Calculated properties

Formula & Symmetry & Case & Theory & Remark & Highest optical phonon frequency at Γ [cm⁻¹] & measured \\
\hline
orthorhombic SnBaO$_3$ & Cmcm & - & PBEsol & without LO-TO splitting & 626 & SnBaO3 (cubic perovskite, Pm-3m): highest zone-centre phonon 723 cm⁻¹ (single crystal, LO3 mode, flux-grown, far-IR spectroscopy) \\
orthorhombic CuLaC$_2$ & Amm2 & - & PET-OMat-S (machine-learned potential) & without LO-TO splitting & 1405 & - \\
cubic AgAuYCa & F-43m & - & PBEsol & without LO-TO splitting & 200 & - \\
trigonal VInCaF$_6$ & P312 & under uniaxial strain of -2.25% in the [0001] direction, other dimensions fixed & HSEsol & without LO-TO splitting & 520 & - \\
LiCa2AlO4 & I-42m & - & MACE-MPA-0 (machine-learned potential) & doubtful: it relaxed to a cell whose proportions differ from the given one's by over 8%; without LO-TO splitting & 634 & - \\
cubic PdGe & P2$_1$3 & - & HSE06 & without LO-TO splitting & 172 & - \\
cubic ZnCuCoZr & F-43m & - & PBEsol & without LO-TO splitting & 229 & - \\
trigonal Ti$_2$Hf$_2$SSe$_7$ & P3m1 & -1% (0001) biaxial strain & rVV10 & without LO-TO splitting & 309 & - \\
trigonal CuAu$_2$Pt$_3$ & P-3m1 & - & MACE-MPA-0 (machine-learned potential) & without LO-TO splitting & 220 & - \\
rhombohedral NiSe & R-3m & with the lattice vectors of NiTe & BEEF-vdW & without LO-TO splitting & 261 & - \\
K2AgIrCl6 & P-3m1 & -0.5% uniaxial strain along [1-100] & HSE06 & without LO-TO splitting & 323 & - \\
tetragonal CdAg$_2$SiSe$_4$ & I-42m & [001] axis strained uniaxially by +0.5% & B3LYP+SOC & without LO-TO splitting & 392 & - \\
orthorhombic CoLi$_3$O$_4$ & Cmmm & with the lattice vectors of Li$_3$IrO$_4$ & r2SCAN & without LO-TO splitting & 684 & - \\
Sn4GeS5 & I4 & - & PBEsol & without LO-TO splitting & 207 & - \\
rhombohedral HfSi$_5$C$_6$ & R3 & -3% (0001) biaxial strain & PBEsol & without LO-TO splitting & 909 & - \\
orthorhombic Pd$_2$Ta & Cmcm & +0.8% (001) biaxial strain & MACE-MPA-0 (machine-learned potential) & doubtful; without LO-TO splitting & 202 & - \\
GaAlN2 & R-3m & at 3 GPa & PBEsol & without LO-TO splitting & 766 & - \\
monoclinic ScCsSe$_2$ & C2/c & - & PET-OMAD-S (machine-learned potential) & without LO-TO splitting & 366 & - \\
orthorhombic NbTaAl$_2$S$_8$ & Immm & - & SevenNet-l3i5 (machine-learned potential) & without LO-TO splitting & 448 & - \\
monoclinic BiOI & C2/m & - & HSE06+D3(BJ) & without LO-TO splitting & 515 & - \\
hexagonal VLiTe$_2$ & P6$_3$/mmc & +1% (0001) biaxial strain & BEEF-vdW & doubtful: the result may have an error that comes from the set-up or the analysis; without LO-TO splitting & 283 & - \\
Mn4GaAl & Cmmm & -2.4% biaxial strain in the (001) plane & PET-OMat-S (machine-learned potential) & without LO-TO splitting & 396 & - \\
orthorhombic BiCu$_2$Hg & Pmmn & - & r2SCAN & without LO-TO splitting & 201 & - \\
trigonal Sn$_2$Ti$_3$S$_5$Se$_5$ & P3m1 & at 8 GPa & r2SCAN+D3(BJ) & without LO-TO splitting & 387 & - \\
AgSeF6 & Fm-3m & - & r2SCAN & without LO-TO splitting & 474 & - \\
orthorhombic VTiNbSi$_6$ & Fmm2 & - & PBEsol & without LO-TO splitting & 364 & - \\
MgGa3 & Pm-3m & - & r2SCAN & without LO-TO splitting & 232 & - \\
VPtGe & P21/m & +3% biaxial strain in the (100) plane & r2SCAN & without LO-TO splitting & 288 & - \\
KPN2 & Fd-3m, no. 227 & - & PET-OMat-S (machine-learned potential) & without LO-TO splitting & 1265 & - \\
trigonal SnGeSi$_4$ & P3m1 & [0001] axis strained uniaxially by +1.6% & GFN1-xTB (tight binding) & without LO-TO splitting & 452 & - \\
rhombohedral Al$_4$ZnAs$_4$S & R3m & +1.6% (0001) biaxial strain & r2SCAN & without LO-TO splitting & 448 & - \\
tetragonal MgTe & P4$_2$/mnm & - & LDA & without LO-TO splitting & 282 & - \\